r2SCAN+D3(BJ) run on (110)-oriented Ge3Si surface in #122, H-terminated 7.9 Å slab finished: calculated Eg^dir = 1.473 eV